Simulation summary

Task: estimate the DFT-LDA result for a neutral Sc monovacancy (site 2 of 3) in Sc<sub>5</sub>TiAs<sub>6</sub> (space group C2/m, monoclinic) (36-atom supercell, elemental reference states) (remark: doubtful: it includes the strain energy of another functional's geometry).
Answer: defect formation enthalpy ΔH<sub>f</sub> 4.80 eV

Task: estimate the MS1 result for a neutral S monovacancy (6-fold site) in Ca<sub>3</sub>Y<sub>3</sub>AgS<sub>8</sub> (space group R-3m, rhombohedral) (30-atom supercell, elemental reference states) (remark: doubtful: it includes the strain energy of another functional's geometry).
Answer: defect formation enthalpy ΔH<sub>f</sub> 4.83 eV

Q: What does r²SCAN-L give for a neutral Sc monovacancy (next to 2 C, 2 N and 2 O) in Sc<sub>4</sub>CNO<sub>2</sub> (space group I4/mmm, tetragonal) (40-atom supercell, elemental reference states) (remark: doubtful: it includes the strain energy of another functional's geometry)?
A: The defect formation enthalpy ΔH<sub>f</sub> is 4.92 eV.

Q: What does SevenNet-l3i5 (machine-learned potential) give for a neutral S monovacancy in HfS<sub>2</sub> (hafnium(IV) sulfide) (space group Fd-3m, cubic) (24-atom supercell, S-rich conditions)?
A: The defect formation enthalpy ΔH<sub>f</sub> is 2.79 eV.

Task: estimate the HSE06 hybrid DFT result for a neutral As monovacancy (7-fold site) in SrCaZn<sub>2</sub>As<sub>3</sub> (space group P-1, triclinic) (28-atom supercell, elemental reference states) (remark: doubtful: it includes the strain energy of another functional's geometry).
Answer: defect formation enthalpy ΔH<sub>f</sub> 3.19 eV

Q: What does PET-MAD-S 1.6 (machine-learned potential) give for a neutral Ta monovacancy (next to 2 Al, 6 Ta and 6 W) in Ta<sub>6</sub>W<sub>5</sub>Al (space group C2/m, monoclinic) (24-atom supercell, elemental reference states)?
A: The defect formation enthalpy ΔH<sub>f</sub> is 3.75 eV.

Task: estimate the rev-vdW-DF2 result for neutral Ti on the Pt site in TiPtS<sub>4</sub> (space group P-3m1, trigonal) (36-atom supercell, elemental reference states) (remark: doubtful: it includes the strain energy of another functional's geometry).
Answer: defect formation enthalpy ΔH<sub>f</sub> -2.55 eV

Task: estimate the SevenNet-l3i5 (machine-learned potential) result for neutral V(O) (site 1 of 3) in alpha-Sr2CuB2O6 (44-atom cell, chemical potentials of the pure elements).
Answer: defect formation enthalpy ΔH<sub>f</sub> 3.48 eV